compound  case  theory  remark  calculated band gap (counting any defect levels) [eV]
wurtzite-structure AlN containing 4.17 at.% boron and 4.17 at.% yttrium relative to total cations  stress-free, one quasi-random Al44B2Y2N48 cell  DFT (LDA)  the same calculation in HSE06 missed its lab check  4.1